Computed values

We ran r2SCAN on r2SCAN+rVV10 geometries on a Pca2_1 ZrO2 (001) slab in vacuum (6 cation layers) (P along c, 1×2 supercell, 2 × (OH⁻ on the P+ face, H⁺ on the P− face), 1 Y_Zr and 1 H_i per 53 Å² cell, dopants in the surface cation layer of the P− face) (remark: not checked against measurements) and found that its E_sol (bixbyite Y2O3 and H2O consumed, monoclinic ZrO2 released) is -1.437 eV per Y. We ran LDA on r2SCAN+rVV10 geometries on a free-standing (110) film of 6 cation layers cut from rutile (P42/mnm) TiO2 (2×1 cell, bare, doped with 1 Y for Ti and 1 interstitial H per 38 Å² cell, dopants in the middle layers) (remark: not checked against measurements) and found that its solution energy (taking up bixbyite Y2O3 and H2O and giving off rutile TiO2) is 0.370 eV per Y and its absolute change in vacuum-level offset upon doping is 0.42 eV. When a free-standing (001) film of 6 cation layers cut from antipolar orthorhombic (Pbca) HfO2 (indexed on a 10.0 × 5.2 × 5.0 Å cell, bare, doped with 2 Y for Hf and 1 O vacancy per 52 Å² cell, dopants in the second cation layer) is calculated with PBEsol on r2SCAN+rVV10 geometries (remark: not checked against measurements; includes a lasting rearrangement of the host; includes a move of the O vacancy to the surface), the solution energy relative to bixbyite Y2O3 and monoclinic HfO2 is -0.014 eV per Y and the change in the vacuum level difference across the slab relative to the undoped slab (surface closer to the dopants minus surface farther away) is -0.47 eV. We ran LDA on r2SCAN+rVV10 geometries on a free-standing (001) film of 6 cation layers cut from monoclinic (P21/c) Hf0.5Zr0.5O2 (Hf and Zr in alternate planes, 2×1 cell, bare, doped with 1 Y for Hf and 1 interstitial H per 53 Å² cell, dopants in the middle layers) (remark: not checked against measurements) and found that its E_sol (bixbyite Y2O3 and H2O consumed, monoclinic HfO2 released) is -0.288 eV per Y.